First-principles data

[strained cells' levels (r2SCAN, without spin-orbit coupling)] cubic lead platinum sulfide (PbPtS) in P2_13, #198, temperature: 600, bands: hse06, carriers: holes, doping: 19: holes' deformation potential = 2.5 eV
[strained cells' levels (r2SCAN, without spin-orbit coupling)] cubic lithium copper antimonide (Li2CuSb) in F-43m, #216, temperature: 600, bands: hse06, carriers: holes, doping: 19: holes' deformation potential = 1.8 eV
[strained cells' levels (r2SCAN, without spin-orbit coupling)] orthorhombic indium sulfide (In4S3) in Cmc2_1, #36, temperature: 600, bands: hse06, carriers: holes, doping: 19: holes' deformation potential = 3.1 eV
[strained cells' levels (r2SCAN, without spin-orbit coupling)] chalcopyrite InAgTe2, temperature: 600, bands: hse06, carriers: holes, doping: 19: holes' deformation potential = 2.7 eV
[strained cells' levels (r2SCAN, without spin-orbit coupling)] rutile ZnF2, temperature: 900, bands: hse06, carriers: holes, doping: 19: holes' deformation potential = 4.4 eV
[strained cells' levels (r2SCAN, without spin-orbit coupling)] monoclinic cadmium zinc antimonide (CdZn2Sb3) in P2_1/c, #14, temperature: 600, bands: hse06, carriers: holes, doping: 19: holes' deformation potential = 1.3 eV
[strained cells' levels (r2SCAN, without spin-orbit coupling)] monoclinic tungsten molybdenum telluride (WMoTe4) in Cm, #8, temperature: 600, bands: hse06, carriers: holes, doping: 19: holes' deformation potential = 1.4 eV
[strained cells' levels (r2SCAN, without spin-orbit coupling)] rhombohedral BiSb3Te6 in R-3m, #166, temperature: 600, bands: hse06, carriers: holes, doping: 19: holes' deformation potential = 5.5 eV
[strained cells' levels (r2SCAN, without spin-orbit coupling)] 6H-SiC: holes' deformation potential = 4.1 eV
[strained cells' levels (r2SCAN, without spin-orbit coupling)] tetragonal silver zinc gallium telluride (AgZn2GaTe4) in I-42m, #121, temperature: 600, bands: hse06, carriers: holes, doping: 19: holes' deformation potential = 2.2 eV
[strained cells' levels (r2SCAN, without spin-orbit coupling)] tetragonal MgCu2GeTe4 in I-42m, #121: holes' deformation potential = 1.6 eV
[strained cells' levels (r2SCAN, without spin-orbit coupling)] rhombohedral BiNaTeSe in R3m, #160, temperature: 300, bands: hse06, carriers: holes, doping: 19: holes' deformation potential = 1.7 eV
[strained cells' levels (r2SCAN, without spin-orbit coupling)] tetragonal SnGeSe4 in P4_122, #91, temperature: 900, bands: hse06, carriers: holes, doping: 19: holes' deformation potential = 1.9 eV
[strained cells' levels (r2SCAN, without spin-orbit coupling)] MgZn3Sb4 in P21, temperature: 900, bands: hse06, carriers: holes, doping: 19: holes' deformation potential = 1.7 eV
[strained cells' levels (r2SCAN, without spin-orbit coupling)] tetragonal silver gallium telluride (AgGaTe2) in I-42d, #122, temperature: 600, bands: hse06, carriers: holes, doping: 19: holes' deformation potential = 2.8 eV
[strained cells' levels (r2SCAN, without spin-orbit coupling)] orthorhombic mercury cadmium zinc antimonide (HgCd2ZnSb4) in I2_12_12_1, #24: holes' deformation potential = 2.3 eV
[strained cells' levels (r2SCAN, without spin-orbit coupling)] rhombohedral ThCe3CaBa3As8 in R-3m, #166, temperature: 600, bands: hse06, carriers: holes, doping: 19: holes' deformation potential = 1.7 eV
[strained cells' levels (r2SCAN, without spin-orbit coupling)] monoclinic K2GaAlSn4 intermetallic in Cc, #9, temperature: 600, bands: hse06, carriers: holes, doping: 19: holes' deformation potential = 2.9 eV
[strained cells' levels (r2SCAN, without spin-orbit coupling)] monoclinic magnesium telluride (MgTe8) in C2, #5, temperature: 600, bands: hse06, carriers: holes, doping: 19: holes' deformation potential = 2.1 eV
[strained cells' levels (r2SCAN, without spin-orbit coupling)] orthorhombic scandium sulfide (Sc2S3) in Fddd, #70: holes' deformation potential = 1.4 eV
[strained cells' levels (r2SCAN, without spin-orbit coupling)] tetragonal copper magnesium niobium telluride (Cu4MgNb2Te8) in P-4m2, #115: holes' deformation potential = 1.6 eV
[strained cells' levels (r2SCAN, without spin-orbit coupling)] antiperovskite BiCa3N in Pm-3m, #221: holes' deformation potential = 2.3 eV
[strained cells' levels (r2SCAN, without spin-orbit coupling)] CuHgZnGaTe4 in I-4, temperature: 900, bands: hse06, carriers: holes, doping: 19: holes' deformation potential = 2.3 eV
[strained cells' levels (r2SCAN, without spin-orbit coupling)] AgCu3O2 in I4132, temperature: 600, bands: hse06, carriers: holes, doping: 19: holes' deformation potential = 3.4 eV
[strained cells' levels (r2SCAN, without spin-orbit coupling)] cubic La3Cu3Bi4 intermetallic in I-43d, #220, temperature: 300, bands: hse06, carriers: holes, doping: 19: holes' deformation potential = 1.3 eV
[strained cells' levels (r2SCAN, without spin-orbit coupling)] cubic Sn2Ag3Ge3P6 in I-43m, #217, temperature: 600, bands: hse06, carriers: holes, doping: 19: holes' deformation potential = 3.9 eV
[strained cells' levels (r2SCAN, without spin-orbit coupling)] rhombohedral ScZnTl2LiTe4 in R3m, #160, temperature: 600, bands: hse06, carriers: holes, doping: 19: holes' deformation potential = 3.2 eV
[strained cells' levels (r2SCAN, without spin-orbit coupling)] tetragonal lutetium scandium gold antimonide (LuSc5Au6Sb8) in I-4, #82, temperature: 600, bands: hse06, carriers: holes, doping: 19: holes' deformation potential = 0.6 eV
[strained cells' levels (r2SCAN, without spin-orbit coupling)] monoclinic InSbS in C2/m, #12: holes' deformation potential = 2.8 eV
[strained cells' levels (r2SCAN, without spin-orbit coupling)] rhombohedral Bi2GeTe4 in R-3m, #166, temperature: 600, bands: hse06, carriers: holes, doping: 19: holes' deformation potential = 4.7 eV
[strained cells' levels (r2SCAN, without spin-orbit coupling)] CuAuWTe4 in I222, temperature: 600, bands: hse06, carriers: holes, doping: 19: holes' deformation potential = 1.9 eV
[strained cells' levels (r2SCAN, without spin-orbit coupling)] hexagonal antiperovskite Ba3SbN, temperature: 600, bands: hse06, carriers: holes, doping: 19: holes' deformation potential = 1.9 eV